{"formula": "decomposition of surface-bound CH₃C(CH₃)CH₃ to surface-bound CH₃C(CH₂)CH₃ and hydrogen adatom on Ru(101̄5)", "xc": "rev-vdW-DF2", "r(C···H) of the scissile bond in the transition structure [Å]": 1.46, "modulus of the imaginary harmonic frequency of the transition structure on a rigid slab [1/cm]": 646, "q_Bader(ads) at the TS [e]": -0.13, "ZPE(TS) − ZPE(reactant state) [eV]": -0.09}